First-principles data

formula & space group & case & theory & result \\
\hline
monoclinic Hf3 S2 Se8 Ta2 & Cm & +2% (010) biaxial strain & PBE+D3(BJ) & maximum first-shell bond length around hafnium 2.739 Å; strain perpendicular to the (010) plane -0.495 % \\
HfTi8 & Amm2 & +1% biaxial strain in the (001) plane & DFT-PBEsol & maximum first-shell bond length around hafnium 3.046 Å; strain perpendicular to the (001) plane -0.701 % \\
orthorhombic Hf1 O2 & Pca2_1 & -1% (001) biaxial strain & DFT-PBE & maximum first-shell bond length around hafnium 2.232 Å; strain perpendicular to the (001) plane 0.597 % \\
orthorhombic ordered SrHf0.5Ti0.5O3 & Amm2 & - & DFT-PBE & maximum first-shell bond length around hafnium 2.083 Å \\
HfGeSiN4 & Cm & +1.2% biaxial strain in the (001) plane & DFT-PBE & maximum first-shell bond length around hafnium 2.261 Å; strain perpendicular to the (001) plane -1.018 % \\
HfZrO4 & Cmmm & - & DFT-PBEsol & maximum first-shell bond length around hafnium 2.082 Å \\
orthorhombic ordered Hf0.25Zr0.75O2 & Amm2 & +0.5% [100] uniaxial strain & DFT-PBEsol & maximum first-shell bond length around hafnium 2.065 Å; mean ε_trans -0.174 % \\
HfZrNb2O8 & Amm2 & +2% biaxial strain in the (001) plane & DFT-r2SCAN & maximum first-shell bond length around hafnium 2.409 Å; strain perpendicular to the (001) plane -0.898 % \\
orthorhombic Hf2 N4 Ru1 Ti1 & Pmmm & under 6 GPa pressure & DFT-PBE & maximum first-shell bond length around hafnium 2.216 Å; relative volume change -2.096 % \\
monoclinic Hf1 N6 Nb5 & C2/m & -1.5% [100] uniaxial strain & DFT-PBE & maximum first-shell bond length around hafnium 2.220 Å; mean ε_trans 0.507 % \\
HfTaNb2N4 & P2/m & at 7.5 GPa & DFT-r2SCAN & maximum first-shell bond length around hafnium 2.183 Å; relative volume change -2.257 % \\
orthorhombic Hf1 Li1 Zr2 & Pmm2 & under 6 GPa pressure & DFT-PBEsol & maximum first-shell bond length around hafnium 3.117 Å; relative volume change -7.084 % \\
monoclinic C4 Hf1 Mo1 Ti2 & C2/m & +1.2% [010] uniaxial strain & DFT-r2SCAN & maximum first-shell bond length around hafnium 2.254 Å; mean ε_trans -0.253 % \\
orthorhombic ordered Hf0.25Ti0.75Si & Pmmm & -0.5% (010) biaxial strain & DFT-PBEsol & maximum first-shell bond length around hafnium 2.889 Å; strain perpendicular to the (010) plane 0.596 % \\
orthorhombic Co1 Hf3 Ni1 Si3 & Amm2 & +0.8% (001) biaxial strain & DFT-PBE & maximum first-shell bond length around hafnium 3.450 Å; strain perpendicular to the (001) plane -0.844 % \\
SrHf7 & Pmm2 & - & DFT-PBEsol & maximum first-shell bond length around hafnium 3.356 Å \\
orthorhombic ordered Hf0.5Ti0.5Ge & Pmma & - & DFT-PBE & maximum first-shell bond length around hafnium 2.702 Å \\
HfTi3O8 & C2/m & +1.5% uniaxial strain along [010] & DFT-PBEsol & maximum first-shell bond length around hafnium 2.065 Å; mean ε_trans -0.508 % \\
monoclinic Hf2 N3 V1 & P2/m & +1.2% (001) biaxial strain & DFT-PBEsol & maximum first-shell bond length around hafnium 2.287 Å; strain perpendicular to the (001) plane -0.961 % \\
monoclinic ordered Hf0.5Ti0.5O2 & Pc & -2.4% (001) biaxial strain & DFT-PBEsol & maximum first-shell bond length around hafnium 2.266 Å; strain perpendicular to the (001) plane 2.309 % \\
monoclinic Hf1 Nb1 S8 Sn2 & Cm & -1% (100) biaxial strain & PBE+D3(BJ) & maximum first-shell bond length around hafnium 2.574 Å; strain perpendicular to the (100) plane 0.616 % \\
orthorhombic Hf1 O6 Si2 & C222 & -0.8% (100) biaxial strain & DFT-PBE & maximum first-shell bond length around hafnium 1.950 Å; strain perpendicular to the (100) plane 0.801 % \\
monoclinic ordered HfS1.2Se0.8 & Cm & -3% (001) biaxial strain & PBE+D3(BJ) & maximum first-shell bond length around hafnium 2.650 Å; strain perpendicular to the (001) plane 1.073 % \\
monoclinic Hf1 Ir1 Si4 Ti2 & Pm & +2.4% (001) biaxial strain & DFT-r2SCAN & maximum first-shell bond length around hafnium 2.817 Å; strain perpendicular to the (001) plane -2.711 % \\